{"formula": "Sc2Ba3O7", "sg": "I4/mmm, No. 139", "xc": "hybrid DFT (HSE06)", "energy of formation [eV/atom]": -2.73}